clean W(110) surface after addition of 7.1 F/nm², recoil ejection of WF2 from the surface, kick along the outward normal to the group WF2 as a whole with ligands that it shared with its neighbours, which has 10 W-W and 3 F-W bonds to the surface and whose W lies 1.55 Å below the highest atom, 0.85 nm² cell at 0 K; r2SCAN; ⟨d(W-W)⟩ to the surface before the kick: 2.92 angstrom; ⟨d(F-W)⟩ to the surface before the kick: 2.17 angstrom; mean W–F bond distance within the group prior to the kick: 2.25 angstrom; net Bader charge on the group before the kick: -1.02 e; initial Bader charge of the W recoil atom: 0.36 e; average QTAIM charge of the W atoms directly bonded to it before the impulse: 0.20 e